Computed values

Crystal & Space group & Case & Theory & Remark & Result \\
\hline
H interstitial in amorphous Ga$_{2}$O$_{3}$ & - & 180-atom sample no. 7 & DFT-r2SCAN & a learned potential made the glass; not checked against measurements; the RPA puts such levels lower in energy & (+1/-1) transition level below the conduction band minimum (most stable site for each charge state, hydride only for charge -1) -0.49 eV; energy of the conduction band minimum relative to the (+1/-1) transition level, between each charge state's most favourable site -0.12 eV \\
W(110) with 3.5 Cl per nm² on its terrace & - & etch step *WOCl + *Cl → WOCl2(g) (the W is an adatom, and takes Cl from the terrace), 1.13 nm² cell & r2SCAN+rVV10 & the open-shell product is less sure & zero-point correction to the reaction energy to the separated products -0.04 eV \\
C(0001) (graphite) & - & one impact of a neutral 5 eV Ar atom, incident at 45° from the normal, on a line that passes 1.42 Å from C at the top and 0.43 Å from C at the top, slab at 0 K & r2SCAN molecular dynamics & not checked against measurements; one trajectory, not a mean & angle of emergence of the backscattered Ar from the normal 59 degrees; change in flight direction of the Ar projectile on reflection 76 degrees \\
bare GaAs(001)-c(4×4) (β structure) & - & reaction Ga(C2H5)3(g) → Ga(C2H5)2* + C2H5* (dissociative adsorption) at the two atoms of one dimer (bare As and bare As), the dimer is the middle one of its block, 1.28 nm² cell & HSE06-D3(BJ)//r2SCAN+rVV10 & r2SCAN+rVV10 missed its lab check on barriers & activation energy with respect to the adsorbed reactant 1.37 eV; energy of the transition state above the separated reactants 0.35 eV; reverse activation energy 2.20 eV; energetic span δE, max(E$_{j}$ − E$_{i}$) with state j after state i 1.37 eV \\
a free-standing (100) film of 6 cation layers cut from cubic (fluorite, Fm-3m) CeO2 & - & bare & r2SCAN+rVV10 & not checked against measurements & surface stress f$_{xx}$ (x along the 5.43 Å cell edge, tensile > 0) 1.44 N/m; surface stress perpendicular to the 5.43 Å cell edge (tensile positive) 1.44 N/m; surface shear stress magnitude along the 5.43 Å cell vector 4.10 N/m \\
Mo atom dissolved interstitially in amorphous SiBCN with 8% H content & - & mean over cells' lowest sites & HSE06 on r2SCAN geometries & not checked against measurements; the glass is a bond-switching model; charge or spin leaves the guest in some cells; the guest binds to a flaw of the glass in some cells; a charge between them is left out, as it didn't stay on the guest & trap level E$_{t}$ − E$_{v}$ (+2/+4) 0.05 eV \\
non-crystalline In$_{2}$O$_{3}$ & - & In atom (bonded to 6 O; 3.56 Å from the defect) at an O vacancy (charge +2; the missing O was bonded to 3 In; nearest metals In at 2.1 Å, In at 2.1 Å, In at 2.3 Å, In at 3.5 Å and In at 3.6 Å) & LAK on r2SCAN geometries & such values missed their lab check, which had only other elements; a learned potential made the glass; includes a lasting rearrangement of the glass & ¹¹⁵In quadrupolar coupling constant C_Q -142 MHz \\
the gas-phase reaction ZrCl2(NMe2)2 → ZrCl2(NMe2) + NMe2 & - & - & r2SCAN-D4//PBE0-D3(BJ) & not checked against measurements & bond dissociation enthalpy (BDE) at 298 K 350.8 kJ/mol \\
alpha-quartz silicon(IV) oxide & No. 154 & phosphorus substituting for silicon next to fluorine substituting for oxygen, charge -1, spin 1/2, about C1 symmetry, nucleus: Si with 3 O at 1.67 to 1.71 Å, 1 F at 1.69 Å and 1 P at 2.47 Å, 2.47 Å from the atom with the most spin & PBEsol on HSE06 geometries & this charge is never the stable one & net unpaired spin inside the atomic Voronoi polyhedron 0.242 electrons \\
a-InGaZnO$_{4}$ (cooling rate 270 K/ps) & - & Ga atom (bonded to 4 O; 2.58 Å from the defect) at interstitial H (charge -1; as a hydroxyl; nearest metals Zn at 2.5 Å, Ga at 2.6 Å, Zn at 2.6 Å, Ga at 2.8 Å and In at 2.8 Å) & LAK on r2SCAN geometries & such values missed their lab check; a learned potential made the glass; it may ionize in a larger cell; metals trap two of the electrons, and in HSE06 such forms are almost never as stable as charge +1 & ⁷¹Ga C_Q -18.9 MHz \\
gas-phase dissociative electron attachment e⁻ + InH3(NCMe) → InH3⁻ + MeCN & - & NCMe: acetonitrile & ωB97M-V//ωB97X-D3(BJ) & not checked against measurements & thermochemical threshold E$_{th}$(0 K) 0.02 eV \\
CH3 adsorbed on Si-terminated IrSi(011) (axes b < a < c) precovered with 3.2 (Cp) per nm² & - & 1.57 nm² cell & optB88-vdW//rev-vdW-DF2 & the same calculation in rev-vdW-DF2 missed its lab check on clean surfaces & adsorbate binding energy (negative = attractive) -2.30 eV \\